Calculations on a Si vacancy near the interface of nitrided SiO2 on Si(110) (2.7 Å into the Si from interface 1, at a site bonded to 4 Si) with TASK (remark: one site in one model; a nearby site is lower; a lower state of another sort isn't counted; the defect moves or rebonds away from this site; includes a wider rearrangement of the stack; its rebonding leaves an atom further out short of a bond; not converged with the cell's size; the same calculation in HSE06 missed its lab check) yield an ε(+1/0) − E_VBM, Si of 0.07 eV. With TASK, we obtain for a Si vacancy with added H near the interface of HfO2 on Si(001) (3.1 Å into the Si from interface 1, the upper (001) face of Si against HfO2) (remark: one site in one model; one charge is only metastable; the same calculation in HSE06 missed its lab check) an ε(-1/-2) − E_VBM, Si of 1.34 eV. With HISS, we obtain for interstitial H near the Si(001)/HfSiO4 interface (0.1 Å into the Si from interface 1, the upper (001) face of Si against HfSiO4, bonded to 1 O at charge +1, bonded to 1 Si at charge -1) (remark: one site in one model; includes a wider rearrangement of the stack; not converged with the cell's size; its depth differs with its charge; the same calculation in HSE06 missed its lab check) an ε(+1/-1) − E_VBM, Si of 1.35 eV. Calculations on V_N near the Si4O5N2/Si(001) interface (3.0 Å into the amorphous Si4O5N2 from interface 2, at a site bonded to 3 Si) with hybrid DFT (HSE06) (remark: one site in one model; the defect moves or rebonds away from this site; its rebonding leaves an atom further out short of a bond; this method missed its lab check) yield an ε(+1/0) − E_VBM, Si of 0.57 eV, a trap level depth Ec − Et for the +1/0 transition, relative to Ec of silicon of 0.56 eV, an Et − Ev (+1/0), a-Si4O5N2 of 2.88 eV, a CTL (+1/0) depth below the a-Si4O5N2 CBM of 3.13 eV, an ε(0/-1) − E_VBM, Si of 0.60 eV and a trap level depth Ec − Et for the 0/-1 transition, relative to Ec of silicon of 0.52 eV.